| Compound | Case | Theory | Remark | O 1s binding energy shift in the initial-state approximation, relative to the O mean in the pristine film [eV] | Initial-state ΔBE(O 1s) vs. the same atom without the defect [eV] |
|---|---|---|---|---|---|
| low-density amorphous structure of InGaZnO4 at 4.75 grams per cubic centimetre | O atom (bonded to 1 In, 1 Ga and 2 Zn; 2.68 Å from the defect) at an O vacancy holding one H (charge +1; as H on metal; the missing O was bonded to 1 In, 1 Ga and 2 Zn; nearest metals Zn at 1.7 Å, Zn at 1.9 Å, Ga at 2.2 Å, In at 2.5 Å and Zn at 3.1 Å) | r2SCAN meta-GGA | not checked against measurements; a learned potential made the glass; without the cell's charged background, about 0.2 eV higher per unit of positive charge; with the core hole its sign may differ | 0.09 | 0.03 |